With HSE06+BSE, we obtain for 2H-tungsten diselenide a median energy of the optical transitions of 3.907 eV.
With TASK, we obtain for hexagonal lithium peroxide (uniaxial [1-100] strain of +0.75%) a median energy of the optical transitions of 12.68 eV.
With BEEF-vdW, we obtain for Kr (krypton) (#225) (P = 2 GPa) a median energy of the optical transitions of 12.77 eV.
With PBEsol, we obtain for LaYbH2O4 (#6) (remark: 4f levels left out) a median energy of the optical transitions of 9.456 eV.
With rMS-RPBEl, we obtain for Ba2Bi2O7 (#12) a median energy of the optical transitions of 5.831 eV.
Calculations on Rb2NaCoH6 (#164) with PBEsol yield a median energy of the optical transitions of 5.806 eV.
With PBEsol, we obtain for cubic perovskite calcium titanate a median energy of the optical transitions of 5.667 eV.
With r2SCAN, we obtain for Cs2AlGaC4O12 (P-1) (+1% uniaxial strain along [100]) a median energy of the optical transitions of 13.16 eV, an energy relative to the unstrained cell of 0.446 meV/atom and a uniaxial stress, positive in tension of 1.270 GPa.
With PBEsol, we obtain for BaZrF6 (barium hexafluorozirconate) (#225) (ε_biax = -1.5% in the (110) plane) a median energy of the optical transitions of 11.63 eV, an energy relative to the unstrained cell of 2.925 meV/atom and a mean in-plane stress, positive in tension of -1.093 GPa.
With PBEsol, we obtain for Cd4Hf3SnO12 (P-1) (+3% uniaxial strain along [001], other dimensions held) a median energy of the optical transitions of 7.096 eV, an energy relative to the unstrained cell of 9.587 meV/atom and a uniaxial stress, positive in tension of 8.437 GPa.
Calculations on InGa2AlSb4 (#42) with PBEsol yield a median energy of the optical transitions of 2.825 eV and an energy relative to the I-4 order of 2.302 meV/atom.
Calculations on Cs6BiSbTe6 (#160) with r2SCAN yield a median energy of the optical transitions of 4.808 eV.